formula, case, functional, remark, QB(H) [e]
V_OH defect (one H inside an O vacancy) in amorphous InGaZnO4, "q = 0, H–Zn = 1.82 Å, H–In = 1.88 Å, nearest O at 2.48 Å from H", r2SCAN, a learned potential made the glass, -0.43